Task: estimate the LDA result for In2GaAl3N6 (P3m1).
Answer: calculated band gap 1.01 eV

Q: What does r2SCAN give for Y3CuAg2Mg3 (Amm2)?
A: The density of states within about 0.2 eV of the Fermi level is 0.887 states/eV per atom.

Q: What does PBEsol give for delafossite CuYO2 (R-3m)?
A: The volume is 15.1 Å³ per atom.

Task: estimate the r2SCAN result for La2CdSn (Amm2) (remark: doubtful: it includes the strain energy of another functional's geometry).
Answer: formation energy -0.65 eV per atom

Task: estimate the PET-MAD-S 1.6 (machine-learned potential) result for IrPt3Si4 (Pm).
Answer: lowest optical phonon at the zone centre (negative if imaginary) 35.18 cm⁻¹

Task: estimate the r2SCAN result for NiAs-type AlP (+1% biaxial (0001) strain at constant perpendicular cell length).
Answer: density of states within about 0.2 eV of the Fermi level 0.110 states/eV per atom, energy relative to the unstrained cell 2.691 meV/atom and mean in-plane stress, positive in tension 2.594 GPa

Task: estimate the rSCAN result for FeCl2 (C2/m, #12) ((001) biaxial strain, ε = +3%) (remark: not the ground state; doubtful: the cells may be in different spin or electronic states, so their differences needn't come from the stated change).
Answer: density of states within about 0.4 eV of the Fermi level 0.785 states/eV per atom and largest spin moment on one atom 3.600 μB
In the lab, unstrained FeCl2 (hexagonal, R-3m) shows an ordered moment of 4.4 μB (for Fe, neutron diffraction).

Q: What does SevenNet-0 (machine-learned potential) give for TlIn3P4 (P3m1, #156) (remark: without LO-TO splitting)?
A: The highest zone-center phonon is 322 cm⁻¹.

Task: estimate the LDA result for SnGe3TeSe3 (Pm, #6) ((001) biaxial strain, ε = +1.6%).
Answer: hole mass (harmonic mean over directions) 0.341 m_e, energy relative to the unstrained cell 3.377 meV/atom and mean in-plane stress, positive in tension 1.351 GPa

Task: estimate the r2SCAN result for austenite (Fe) (remark: not the ground state).
Answer: magnetic moment 2.80 μB per atom
In the lab, Fe (fcc, Fm-3m) shows a saturation moment per atom of 2.5 μB (film, metastable fcc, epitaxial, high-spin, lattice constant 3.65 A).

Q: What does PBE give for Hg2PbP2 (P-4m2) (at 1.5 GPa)?
A: The lattice constant a is 3.868 Å, the lattice constant c is 7.846 Å, the density is 9.483 g/cm³, the mean distance to the nearest neighbour is 2.813 Å, the shortest distance from Hg to its first shell of neighbours is 2.763 Å and the longest distance from Hg to its first shell of neighbours is 2.831 Å.

Q: What does PBEsol give for MnFe3 (P-6m2, #187) (remark: doubtful: it includes the strain energy of another functional's geometry)?
A: The energy relative to the C2/m structure is -81.72 meV/atom.

Task: estimate the PBE result for 6H-SiC ((0001) biaxial strain, ε = +1%).
Answer: strain normal to the (0001) plane -0.186 %

Task: estimate the LDA result for Y3InN4 (Pm-3m, #221) (cell parameters taken from Sc3InN4).
Answer: mean distance to the nearest neighbour 2.240 Å and mean distance from the Y site to its 6 nearest neighbours 2.240 Å

Q: What does rigid-ion Morse (force field) give for Mg2SnSiO6 (R3, #146)?
A: The elastic constant C44 is 51.60 GPa, the Poisson's ratio (Hill average) is 0.302, the longitudinal speed of sound in a polycrystal is 7.477 km/s, the transverse speed of sound in a polycrystal is 3.980 km/s and the elastic Debye temperature is 608.1 K.

Q: What does GFN1-xTB (tight binding) give for InGa5P6 (Cm, #8) ((001) biaxial strain, ε = +3%)?
A: The energy relative to the unstrained cell is 13.44 meV/atom and the mean in-plane stress, positive in tension is 3.053 GPa.